Computed values

Compound; Symmetry; Functional; Length of lattice vector a [Å]
Ba2LaFeO6; Fm-3m, #225; DFT-r2SCAN; 8.392